amorphous InGaZnO4 (cooled at 3 K/ps), In atom (bonded to 5 O; 3.27 Å from the defect) at interstitial H (charge -1; as H on metal; nearest metals Zn at 1.6 Å, Zn at 1.7 Å, Ga at 2.7 Å, In at 2.9 Å and In at 3.3 Å) | r2SCAN (remark: such values missed their lab check, which had only other elements; a learned potential made the glass; usually not the lowest form at this charge) | QCC C_Q for In-115: -236 MHz | quadrupolar asymmetry parameter ηQ: 0.74